First-principles data

monoclinic HfO2 [P2_1/c, No. 14], aluminum on the hafnium site, charge +1, spin 1, about C1 symmetry, nucleus: Hf with 7 O at 2.03 to 2.25 Å, 2.25 Å from the atom with the most spin / r2SCAN on HSE06 geometries (remark: a lower, rearranged state exists; the isotropic part lacks core polarization) / isotropic hyperfine coupling constant of ¹⁷⁷Hf: -14.8 MHz / axial part (A∥ − A_iso)/2 of the ¹⁷⁷Hf hyperfine tensor: -0.54 MHz